crystal  system  functional  remark  ε_vert(+1→+2) − E_VBM(a-InGa3Zn2O8) [eV]  reorganisation energy released in charge state +2 after vertical charge transition from +1 [eV]  1D configuration coordinate offset ΔQ, charge states +2/+1 [amu^½ Å]
substitutional W on an Ga site near the amorphous HfO2/amorphous InGa3Zn2O8 interface  4-coordinated site (all O) in amorphous InGa3Zn2O8, 0.9 Å away from interface 2  HSE06  one site in one model; one charge is only metastable; the glass itself may hold the carrier; includes a wider rearrangement of the stack; includes rebonding  1.36  2.29  17.5